* Mo2S3Se in P3m1, +3.6% uniaxial strain along [1-100], other dimensions held: GFN1-xTB (tight binding) (remark: doubtful: it relaxed to a cell whose proportions differ from the given one's by over 8%) hole conductivity effective mass (directional harmonic mean) 1.248 m0, ΔE vs. the undeformed cell 9.902 meV per atom, longitudinal stress in uniaxial tension (+) or compression (−) 4.561 GPa
* strontium scandium niobium oxide Sr2ScNbO6 in Pmm2, #25, using the Ba2ScNbO6 cell parameters: PBEsol (remark: doubtful) hole conductivity effective mass (directional harmonic mean) 1.504 m0
* indium aluminum antimonide InAl2Sb3 in P1, #1, under uniaxial strain of +1.5% in the [001] direction: r2SCAN hole conductivity effective mass (directional harmonic mean) 0.147 m0, ΔE vs. the undeformed cell 1.787 meV per atom, longitudinal stress in uniaxial tension (+) or compression (−) 1.179 GPa
* calcium magnesium antimonide CaMg2Sb2 in P-3m1, #164, uniaxially strained by +2.4% along [1-100], zero transverse strain: PBEsol hole conductivity effective mass (directional harmonic mean) 0.200 m0, ΔE vs. the undeformed cell 3.992 meV per atom, longitudinal stress in uniaxial tension (+) or compression (−) 1.881 GPa
* Al8In2P5Sb5 in Cm, #8, under uniaxial strain of +3% in the [010] direction: PBE+D3 hole conductivity effective mass (directional harmonic mean) 0.345 m0
* GaIn3P3Sb in Pmm2, #25: r2SCAN (remark: doubtful: the gap is so narrow that the bands may be inverted) hole conductivity effective mass (directional harmonic mean) 0.344 m0
* lithium chromium oxide Li2CrO4 in Cmcm, #63: PBEsol hole conductivity effective mass (directional harmonic mean) 1.926 m0, G_Hill 26.76 GPa, Hill-averaged Young's modulus 69.06 GPa, isotropic Poisson ratio (VRH) 0.290, speed of sound (longitudinal, polycrystalline) 5.593 km/s
* Ge2TiZrO6 in P4/mmm, #123: r²SCAN+rVV10 (remark: doubtful) hole conductivity effective mass (directional harmonic mean) 1.620 m0
* ordered WSe1.5S0.5, 2D slab, strained +1% along both in-plane axes: r²SCAN+rVV10 hole conductivity effective mass (directional harmonic mean) 0.417 m0, ΔE vs. the undeformed cell 3.067 meV per atom, average in-plane stress (tensile positive) 1.608 N/m
* lithium copper indium selenide LiCuIn2Se4 in I-4, #82, (001)-plane biaxial strain: -1.5%, cell clamped out of plane: MS2 hole conductivity effective mass (directional harmonic mean) 0.319 m0
* scandium lutetium oxide ScLuO3 in P3m1, #156: PBEsol (remark: doubtful) hole conductivity effective mass (directional harmonic mean) 0.776 m0
* monoclinic Na2CO3, (001)-plane biaxial strain: -0.75%: r2SCAN (remark: doubtful) hole conductivity effective mass (directional harmonic mean) 2.907 m0
* rh-In2O3, (0001)-plane biaxial strain: +3.6%, cell clamped out of plane: PBE hole conductivity effective mass (directional harmonic mean) 2.772 m0, ΔE vs. the undeformed cell 36.91 meV per atom, ⟨σ∥⟩ (tension positive) 11.75 GPa
* TiSi3O8 in P-4m2, #115, uniaxially strained by +2% along [001], zero transverse strain: PBEsol+D3(BJ)-ATM (remark: doubtful) hole conductivity effective mass (directional harmonic mean) 1.545 m0
* PbSrHf2O6 in P4/mmm: PBE (remark: doubtful) hole conductivity effective mass (directional harmonic mean) 1.487 m0
* molybdenum chromium oxide MoCrO6 in Amm2, #38, (001)-plane biaxial strain: -1.5%: LAK hole conductivity effective mass (directional harmonic mean) 1.542 m0
* tungsten oxide WO3 in Pm-3m, #221, (001)-plane biaxial strain: -1%: PBE (remark: doubtful) hole conductivity effective mass (directional harmonic mean) 1.731 m0
* ordered CdS0.625Se0.375 in P3m1, #156: WC hole conductivity effective mass (directional harmonic mean) 0.327 m0
* Ca3HfZr2O9 in Cmmm: LDA (remark: doubtful) hole conductivity effective mass (directional harmonic mean) 1.317 m0
* potassium magnesium yttrium nitride KMgYN2 in P-4m2, #115, under 1 GPa pressure: PBEsol hole conductivity effective mass (directional harmonic mean) 2.432 m0
* Ga5PAs4 in R3m, +0.5% biaxial strain in the (0001) plane: PBEsol hole conductivity effective mass (directional harmonic mean) 0.092 m0, ΔE vs. the undeformed cell 0.471 meV per atom, ⟨σ∥⟩ (tension positive) 0.821 GPa
* PbHg2SeTe2 in Imm2: GLLB-SC (remark: doubtful) hole conductivity effective mass (directional harmonic mean) 0.505 m0
* GaSc5N6 in P-6m2: LDA hole conductivity effective mass (directional harmonic mean) 0.307 m0
* scandium indium aluminum oxide ScInAl2O6 in R3, #146: PBEsol (remark: doubtful) hole conductivity effective mass (directional harmonic mean) 1.706 m0